DFT results

compound  space group  theory  result
CsPbO6I  P312, trigonal  DFT-r2SCAN  atomic volume 19.4 A^3/atom
B5P2AsBi2  C2, monoclinic  DFT-PBEsol  ΔEf 0.21 eV atom⁻¹